Computed values

compound	functional	remark	lg(k_des/s⁻¹) at T = 200 °C	lg(k_des/s⁻¹) at T = 300 °C	lg(k_des/s⁻¹) at T = 400 °C
atomic F adsorbate/Ru(0001) system	detailed balance with unit sticking on rev-vdW-DF2	this method missed its lab check on binding energies	-30.8	-22.9	-17.4